| crystal | symmetry | system | functional | remark | result | measured |
|---|---|---|---|---|---|---|
| slab model of the orthorhombic Pca21 Hf₀.₅Zr₀.₅O₂ (010) surface (free-standing, 4 cation layers) | - | polar axis c, Hf and Zr in alternate planes, with 2 H2O taken up on each face per 27 Å² cell | HSE06 on r2SCAN+rVV10 geometries | the same calculation in r2SCAN+rVV10 missed its lab check | surface energy per unit area (mean of both faces, relative to the crystal and free H2O at 0 K) -0.07 J m⁻² | - |
| free-standing (112) slab of tetragonal (P42/nmc) HfO₂ with 8 cation layers | - | indexed on a 3.6 × 3.6 × 5.2 Å cell, at +3% biaxial strain, bare | one-shot HSE06 on r2SCAN+rVV10 orbitals and geometries | not checked against measurements; it may have no barrier to the lower form; only metastable | surface energy per unit area (mean of both faces, relative to the equally strained crystal) 1.58 J m⁻²; energy with respect to strain-free monoclinic bulk (P21/c) 672.1 meV per cation | - |
| wolfram (411) | Im3̄m | unreconstructed, vicinal to (211) | RPBE on rescaled PBEsol geometries | not checked against measurements | surface energy per unit area 3.57 J m⁻² | W (bcc, Im-3m): mean surface energy 2.8 J/m² |
| TiN | Fm-3m | (7 11 9) surface, unreconstructed, vicinal to N-ended (111), second lowest-energy edge termination in PBEsol at midway chemical potentials, whose least coordinated atom is N with 2 neighbours, stoichiometric | RPBE on rescaled PBEsol geometries | not checked against measurements; a single point with large forces left, so relaxing it would change the energy; may include a rearrangement that the flat terrace's cell can't make | surface energy per unit area (chemical potentials midway between the pure elements' limits) 3.07 J m⁻² | - |
| free-standing (101̄1) film of 6 cation layers cut from hexagonal (P-3m1) La₂O₃ | - | indexed on a 3.9 × 3.9 × 6.1 Å cell, 2×1 cell, with 5 H2O taken up on each face per 55 Å² cell | one-shot HSE06 on r2SCAN+rVV10 orbitals and geometries | the same calculation in r2SCAN+rVV10 missed its lab check | surface energy per unit area (mean of both faces, relative to the crystal and free H2O at 0 K) -0.83 J m⁻²; integral adsorption energy per H₂O, starting from the uncovered film (negative for exothermic uptake) -1.387 eV | - |
| unsupported 6-cation-layer slab model of the brookite TiO₂ (111) surface | - | indexed on a 9.2 × 5.4 × 5.1 Å cell, bare | r2SCAN on r2SCAN+rVV10 geometries | not checked against measurements | surface energy per unit area (mean of both faces) 1.00 J m⁻²; size of the vacuum-level shift from one face to the other 0.01 eV | - |
| freestanding ZrO₂ membrane with (100) faces and 6 cation layers, derived from the centrosymmetric Pbcn polymorph | - | indexed on a 5.0 × 5.6 × 5.2 Å cell, with 1 × (O replaced by NH) on each face per 29 Å² cell | r2SCAN on r2SCAN+rVV10 geometries | not checked against measurements; the Pbcn crystal isn't quite a minimum; it may have no barrier to the lower form; only metastable | surface energy per unit area (mean of both faces, relative to the crystal and free NH3 and H2O at 0 K) 2.56 J m⁻²; E_rel w.r.t. bulk monoclinic P21/c, NH₃(g) and H₂O(g) at 0 K 900.3 meV per cation | - |
| (010)-oriented freestanding β-Ga₂O₃ (C2/m) film 10 cation layers thick | - | indexed on a 12.2 × 3.0 × 5.8 Å cell, in-plane lattice relaxed, with areas as cut, bare | LDA on r2SCAN+rVV10 geometries | not checked against measurements | surface energy per unit area (mean of both faces) 1.56 J m⁻²; E − E_bulk (β, C2/m) 337.2 meV per cation; size of the vacuum-level shift from one face to the other 0.00 eV | - |
| cobalt metal (404̄3) | P6₃/mmc | unreconstructed, terrace ending in a close pair of planes, vicinal to (10-11), second lowest-energy edge termination in PBEsol, whose least coordinated atom is Co with 6 neighbours | RPBE on rescaled PBEsol geometries | not checked against measurements | surface energy per unit area 2.27 J m⁻² | Co (Fm-3m): mean surface energy 1.95 J/m² (solid-vapour, near melting point) |
| nickel (331) | Fm3̄m | unreconstructed, vicinal to (111) | r2SCAN+rVV10 on rescaled PBEsol geometries | not checked against measurements | surface energy per unit area 2.76 J m⁻² | Ni (Fm-3m): mean surface energy 2.28 J/m² (crystal-vapor) |
| free-standing (100)-cut slab of CaF₂-type CeO₂ (Fm-3m) containing 6 cation planes | - | with 1 × (3 O replaced by 2 N) on each face per 29 Å² cell | one-shot HSE06 on r2SCAN+rVV10 orbitals and geometries | not checked against measurements | surface energy per unit area (mean of both faces, relative to the crystal and free NH3 and H2O at 0 K) 4.08 J m⁻²; energy relative to the bulk cubic (fluorite, Fm-3m) phase and free NH3 and H2O at 0 K 1249.9 meV per cation; formation energy from the clean slab per 2 N substituted for 3 O (NH₃ consumed, H₂O released, negative if exothermic) 4.724 eV; ionisation energy minus that of the adsorbate-free film (taken from the bulk valence band edge, mean of both sides) -1.95 eV | - |
| freestanding SnO₂ thin film with (100) surfaces and 3 cation layers derived from the orthorhombic α-PbO₂-type structure (Pbcn) | - | indexed on a 4.7 × 5.7 × 5.2 Å cell, bare | r2SCAN on r2SCAN+rVV10 geometries | not checked against measurements | surface energy per unit area (mean of both faces) 1.90 J m⁻²; energy difference ΔE relative to the bulk tetragonal rutile (P42/mnm) phase 1232.7 meV per cation; total energy of the uncleaved crystal relative to that of bulk rutile (space group P42/mnm) 50.4 meV per cation; size of the vacuum-level shift from one face to the other 0.00 eV | - |
| cobalt disilicide (597) | - | fluorite structure, unreconstructed, terrace ending in a whole Si-Co-Si layer, vicinal to (111), lowest-energy edge termination in PBEsol at midway chemical potentials, whose least coordinated atom is Si with 5 neighbours, with 1 more Si atom per period than the crystal and its terraces would have | DFT-PBEsol | not checked against measurements | surface energy per unit area (chemical potentials midway between the pure elements' limits) 1.95 J m⁻² | - |
| tungsten silicide | - | (4 3 1̄)-oriented surface, C11b structure, unreconstructed, vicinal to (110), second lowest-energy edge termination in PBEsol at midway chemical potentials, whose least coordinated atom is Si with 5 neighbours, with 1 more Si atom per period than the crystal and its terraces would have | r2SCAN+rVV10 on rescaled PBEsol geometries | not checked against measurements | surface energy per unit area (chemical potentials midway between the pure elements' limits) 2.83 J m⁻² | - |
| freestanding rutile-type GeO₂ (P42/mnm) nanosheet with (001) faces and a thickness of 10 cation layers | - | 2×2 cell, with 4 HF taken up on each face per 78 Å² cell | r2SCAN on r2SCAN+rVV10 geometries | not checked against measurements | surface energy per unit area (mean of both faces, relative to the crystal and free HF at 0 K) 0.39 J m⁻²; relative energy (bulk P42/mnm rutile plus free HF at 0 K taken as zero) 95.3 meV per cation; integral adsorption energy per HF, starting from the uncovered film (negative for exothermic uptake) -2.311 eV | - |
| a free-standing (0001) film of 10 cation layers cut from wurtzite (P63mc) ZnO | - | 2×2 cell, with 1 × (O²⁻ added on the positive face and O²⁻ taken off on the negative face) per 36 Å² cell | PBEsol on r2SCAN+rVV10 geometries | not checked against measurements; the relaxation didn't fully converge; unsure, as the film's gap is nearly or fully closed in r2SCAN+rVV10 | surface energy per unit area (mean of both faces) 1.45 J m⁻²; energy referenced to the bulk hexagonal wurtzite (P63mc) crystal 163.4 meV per cation; energy change relative to the bare film per pair of surface charges added (negative = favorable) -1.588 eV; E_vac(P+ face) − E_vac(P− face) -0.02 eV | - |